Calculated properties

When adsorbed atomic F on the (111) surface of Co (Fm-3m) (unreconstructed, with the B step (close-packed, with a triangular microfacet), on the vicinal (332) surface with terraces 11.3 Å wide, one F per 7.3 Å of step, with F at the step, bonded to 2 Co of the step's edge) is calculated with PBEsol, the vertical distance above the unrelaxed step edge is 1.26 Å, the lateral position relative to the bulk-terminated step edge (lower-terrace side positive) is 0.62 Å and the minimum F-Co distance is 1.91 Å. We ran PBEsol on adsorbed atomic S on the (110) surface of Mo (Im-3m) (unreconstructed, with the step along [1-11], on the vicinal (5 4 -1) surface with terraces 11.5 Å wide, one S per 8.1 Å of step, with S at the step, bonded to 1 Mo of the terrace, 1 Mo of the step's edge and 2 Mo of the step's foot) and found that its vertical distance above the unrelaxed step edge is -0.38 Å, its lateral position relative to the bulk-terminated step edge (lower-terrace side positive) is 2.32 Å and its minimum S-Mo distance is 2.45 Å. We ran PBEsol on atomic iodine adsorbed on the (0001) surface of Ru (ruthenium metal) (P6_3/mmc) (unreconstructed, with the A step (close-packed, with a square microfacet), on the vicinal (01-19) surface with terraces 10.5 Å wide on average, between A and B steps in turn, one I per 8.1 Å of step, with I at the step, bonded to 1 Ru of the step's foot, 2 Ru of the terrace and 1 Ru of the step's edge) and found that its vertical distance above the unrelaxed step edge is 0.10 Å, its lateral position relative to the bulk-terminated step edge (lower-terrace side positive) is 2.90 Å and its minimum I-Ru distance is 2.66 Å. We ran PBEsol on adsorbed atomic Cl on the (110) surface of RuAl (Pm-3m) (unreconstructed, with the step along [1-11], on the vicinal (5 4 -1) surface with terraces 10.9 Å wide, one Cl per 10.3 Å of step, with Cl at the step, bonded to 1 Ru of the step's edge and 1 Ru of the terrace) and found that its vertical distance above the unrelaxed step edge is 0.14 Å, its lateral position relative to the bulk-terminated step edge (lower-terrace side positive) is 2.48 Å and its minimum Cl-Ru distance is 2.43 Å.